DFT results

[r2SCAN meta-GGA] calcium beryllium arsenide CaBe2As2 (P-3m1): enthalpy of formation = -0.76 eV atom⁻¹
[AFQMC on cohesion (with the RPA's size correction)] α-LiAlO2 (R-3m): cohesive energy from auxiliary-field quantum Monte Carlo = 5.70 eV atom⁻¹, proportion of the cohesion energy arising from correlation effects = 30 %
[r2SCAN meta-GGA] iron cobalt boride FeCo10B3 (Fm-3m): modulus of rigidity = 85 GPa, E = 227 GPa
[r²SCAN+rVV10] rubidium potassium zinc oxide Rb2K4Zn2O5 (P42/mnm): enthalpy of formation = -1.45 eV atom⁻¹